Calculated properties

formula, symmetry, functional, result
MnLi2N2, #164, r2SCAN, highest hole effective mass in any crystal direction 3.97 m0; energy separation between the highest and second-highest valence bands at the VBM k-point 0.06 eV; minimum CB to CB+1 separation ΔE_min around the CBM 0.82 eV; minimum splitting between the top two valence bands near the VBM 0.00 eV
Sn3ZnCuP5, #5, r2SCAN+rVV10, highest hole effective mass in any crystal direction 4.86 m0; energy separation between the highest and second-highest valence bands at the VBM k-point 0.11 eV; minimum CB to CB+1 separation ΔE_min around the CBM 0.36 eV; minimum splitting between the top two valence bands near the VBM 0.04 eV; energy separation between the CBM and the opposite-spin conduction band edge 0.00 eV; magnitude of the exchange splitting of the valence band edge 0.00 eV
BeZn3S4, #6, r2SCAN, highest hole effective mass in any crystal direction 1.73 m0; energy separation between the highest and second-highest valence bands at the VBM k-point 0.07 eV; minimum CB to CB+1 separation ΔE_min around the CBM 0.46 eV; minimum splitting between the top two valence bands near the VBM 0.02 eV
MgAgLiS2, #156, r2SCAN, highest hole effective mass in any crystal direction 3.29 m0; energy separation between the highest and second-highest valence bands at the VBM k-point 0.08 eV; minimum same-k energy spacing from the lowest conduction band to the next near the conduction band minimum 2.63 eV; minimum splitting between the top two valence bands near the VBM 0.00 eV; energy separation between the CBM and the opposite-spin conduction band edge 0.00 eV; magnitude of the exchange splitting of the valence band edge 0.00 eV